DFT results

Task: estimate the r²SCAN result for Hf1 Li1 Pd2 in Fm-3m.
Answer: formation energy from the elements -0.61 eV per atom

Q: What does PET-OMat-S (machine-learned potential) give for Pb1 Rb2 Te2 in Ibam?
A: The formation energy from the elements is -0.78 eV per atom.

Q: What does r²SCAN give for Co2 In1 Y2 in P4/mbm (remark: doubtful: it includes the strain energy of another functional's geometry)?
A: The formation energy from the elements is -0.24 eV per atom.

Q: What does SevenNet-l3i5 (machine-learned potential) give for Co1 Ni4 Pd1 in Pmmm?
A: The formation energy from the elements is 0.03 eV per atom.

Task: estimate the GGA-PBEsol result for Ge6 S1 Se6 Sn2 Te1 in Imm2.
Answer: formation energy from the elements -0.26 eV per atom

Q: What does PET-OMat-S (machine-learned potential) give for Co3 Fe2 Pt1 Re4 in P4mm?
A: The formation energy from the elements is 0.17 eV per atom.

Task: estimate the r²SCAN result for Ge5 Pb1 Sn6 in P3m1.
Answer: formation energy from the elements 0.15 eV per atom

Task: estimate the GGA-PBEsol result for Fe3GaIn2 in P4/mmm.
Answer: formation energy from the elements 0.15 eV per atom

Q: What does GGA-PBEsol give for SBN50 (BaSrNb4O12) in P2/m?
A: The formation energy from the elements is -2.97 eV per atom.

Task: estimate the HSE result for Ba4 Mg1 Sn4 Sr3 in Pm.
Answer: formation energy from the elements -0.69 eV per atom

Q: What does rVV10 give for C10H12P2 in P-1?
A: The formation energy from the elements is -0.06 eV per atom.

Q: What does PET-OMat-S (machine-learned potential) give for Co1 Ga1 Nb1 Ru1 in F-43m?
A: The formation energy from the elements is -0.31 eV per atom.

Task: estimate the r²SCAN result for L12 ZrPt3.
Answer: formation energy from the elements -1.11 eV per atom
In experiments on ZrPt3 (P63/mmc), the formation enthalpy is -552 kJ/mol (298 K).

Q: What does r²SCAN give for Hf4 S1 in Pm-3m?
A: The formation energy from the elements is -0.47 eV per atom.

Q: What does LAK give for Ag1 Bi1 Sn1 in P-43m?
A: The formation energy from the elements is 0.25 eV per atom.

Task: estimate the SevenNet-0 (machine-learned potential) result for Ba2Lu2O5 in Ima2.
Answer: formation energy from the elements -3.21 eV per atom

Task: estimate the HSE result for Hg1 O6 Ta2 in P42/mnm.
Answer: formation energy from the elements -2.34 eV per atom

Q: What does GGA-PBEsol give for Co5Si in Cmmm?
A: The formation energy from the elements is -0.21 eV per atom.

Task: estimate the LDA result for Na1 Sb1 Sr1 in P63/mmc.
Answer: formation energy from the elements -0.89 eV per atom

Task: estimate the rev-vdW-DF2 result for NbV2Se4Te2 in P3m1 (spins ferromagnetic).
Answer: formation energy from the elements -0.57 eV per atom

Task: estimate the GGA-PBEsol result for Au1 V1 in P4/mmm (remark: not the ground state; doubtful).
Answer: formation energy from the elements 0.04 eV per atom

Task: estimate the GGA-PBEsol result for Cs6 Cu4 K1 P4 Rb1 in Cm.
Answer: formation energy from the elements -0.29 eV per atom

Task: estimate the HSE result for Al6 Ni1 Ru1 Ti4 in Imm2.
Answer: formation energy from the elements -0.50 eV per atom

Task: estimate the rev-vdW-DF2 result for Al5 Co1 Mo1 Ru5 in I-4m2 (remark: doubtful: it includes the strain energy of another functional's geometry).
Answer: formation energy from the elements -0.56 eV per atom

Q: What does TPSS give for Al1 In1 Sb2 in P63mc (remark: doubtful: it includes the strain energy of another functional's geometry)?
A: The formation energy from the elements is 0.09 eV per atom.

Task: estimate the MS1 result for Na2ScInCl6 in R3 (R3 order with 50% unlike pairs) (remark: doubtful: it includes the strain energy of another functional's geometry).
Answer: formation energy from the elements -1.83 eV per atom

Task: estimate the TM result for WSn2Se6 in P-6m2 (remark: doubtful: it includes the strain energy of another functional's geometry).
Answer: formation energy from the elements -0.22 eV per atom

Q: What does r²SCAN give for Zr3Nb2Pt in Cmmm?
A: The formation energy from the elements is -0.33 eV per atom.

Q: What does PET-OMat-S (machine-learned potential) give for ZrCo2Al in Fm-3m?
A: The formation energy from the elements is -0.54 eV per atom.

Q: What does LDA give for Li2 O3 Ta1 in C2/m (C2/m order) (remark: doubtful: it includes the strain energy of another functional's geometry)?
A: The formation energy from the elements is -2.76 eV per atom.

Task: estimate the GGA-PBEsol result for Co1 Ni1 Sn1 in P-62m.
Answer: formation energy from the elements 0.07 eV per atom

Task: estimate the WC result for Sr2NiPt3Si4 in P-4m2.
Answer: formation energy from the elements -0.90 eV per atom